At the PBEsol+DMFT level, a palladium-on-indium substitution (Pd_{In}) in rock-salt indium phosphide in Fm-3m (1/16 substitution) shows a maximum long-time d-shell magnetic moment in the paramagnetic phase of 0.017 Bohr magnetons and a highest instantaneous on-site magnetic moment of the d electrons of 0.874 Bohr magnetons.
At the PBEsol+DMFT level, Mg7CuO8 in P4/mmm shows a maximum long-time d-shell magnetic moment in the paramagnetic phase of 0.925 Bohr magnetons and a highest instantaneous on-site magnetic moment of the d electrons of 0.963 Bohr magnetons.
According to PBEsol+DMFT, RhNb(101) surface in P4/mmm (thickness t = 9.1 Å) has a maximum long-time d-shell magnetic moment in the paramagnetic phase of 0.198 Bohr magnetons, a highest instantaneous on-site magnetic moment of the d electrons of 1.774 Bohr magnetons and a quasiparticle mass enhancement of 1.149.
At the PBEsol+DMFT level, a cadmium-on-zinc substitution (Cd_{Zn}) (site 1 of 2) in zinc orthovanadate in Cmce (1/6 substitution) shows a maximum long-time d-shell magnetic moment in the paramagnetic phase of 0.042 Bohr magnetons and a highest instantaneous on-site magnetic moment of the d electrons of 1.477 Bohr magnetons.
At the PBEsol+DMFT level, a neutral vacancy on the aluminum sublattice (V_{Al}) in AlPtCoMn in F-43m (32-site supercell) shows a maximum long-time d-shell magnetic moment in the paramagnetic phase of 3.775 Bohr magnetons and a highest instantaneous on-site magnetic moment of the d electrons of 3.899 Bohr magnetons.
At the PBEsol+DMFT level, a neutral vacancy on the aluminum sublattice (V_{Al}) (next to 5 Al, 8 Fe and 1 Ta) in Al3Fe4Ta in P4/mmm (32-site supercell) shows a maximum long-time d-shell magnetic moment in the paramagnetic phase of 1.588 Bohr magnetons and a highest instantaneous on-site magnetic moment of the d electrons of 2.212 Bohr magnetons.
According to PBEsol+DMFT, a magnesium-on-manganese substitution (Mg_{Mn}) in L12 Pt3Mn (1/8 substitution) has a maximum long-time d-shell magnetic moment in the paramagnetic phase of 3.895 Bohr magnetons and a highest instantaneous on-site magnetic moment of the d electrons of 4.009 Bohr magnetons.
At the PBEsol+DMFT level, an aluminum-on-ruthenium substitution (Al_{Ru}) in RuLaBa2O6 in R-3 (1/4 substitution) (remark: not the ground state) shows a maximum long-time d-shell magnetic moment in the paramagnetic phase of 1.895 Bohr magnetons and a highest instantaneous on-site magnetic moment of the d electrons of 2.366 Bohr magnetons.